[HSE06 ΔSCF on r2SCAN+rVV10 geometries] hydroxylated α-cristobalite SiO₂(101) (single silanols, 4.9 OH/nm²), C atom (in C9H24N3O3Zr; bonded to H, N, C and O) of the adsorbed product of the step O-Zr(NEtMe)3* + O3 → O-Zr(NEtMe)2(NMeCHMe-OOOH)* (earlier: Zr(NEtMe)4 binds at O-H and loses NEtMe as HNEtMe), 0.61 nm⁻² coverage (remark: not checked against measurements; the product may have lower forms): C 1s CLS relative to the free Zr(NEtMe)4 molecule, C bound to 2 H, N and C = 1.42 eV
[r2SCAN ΔSCF on r2SCAN+rVV10 geometries] monoclinic HfO₂ with a fluorinated (001) face carrying bridging fluorine at an areal density of 7.6 nm⁻², C atom (bonded to O and Mo; one of 6 alike) of intact adsorbed Mo(CO)6, 0.95 nm⁻² coverage (remark: not checked against measurements; one of several forms of this termination; the surface is metastable, as it has a lower form): C 1s XPS binding-energy shift w.r.t. C bonded to O and Mo in gas-phase hexacarbonylmolybdenum(0) = 0.18 eV, initial-state part of the C 1s shift (relative to C bonded to O and Mo in gaseous hexacarbonylmolybdenum) = 1.03 eV, final-state (screening) part of the C 1s shift (relative to C bonded to O and Mo in gaseous hexacarbonylmolybdenum) = -0.85 eV
[r2SCAN ΔSCF on r2SCAN+rVV10 geometries] amorphous Al₂O₃ with 7.2 OH groups/nm², C atom (bonded to 3 H and C; one of 2 alike) of intact adsorbed Hf(MeCp)2Me(OMe), 0.45 nm⁻² coverage (remark: not checked against measurements; one small patch, and a learned potential made the glass; the surface is metastable, as it has a lower form; a bond of the surface opens): core-level C 1s binding-energy shift (relative to C bonded to 3 H and C in gaseous Hf(MeCp)2Me(OMe)) = -0.48 eV, initial-state part of the C 1s shift (relative to C bonded to 3 H and C in gaseous Hf(MeCp)2Me(OMe)) = 0.19 eV, final-state (screening) part of the C 1s shift (relative to C bonded to 3 H and C in gaseous Hf(MeCp)2Me(OMe)) = -0.67 eV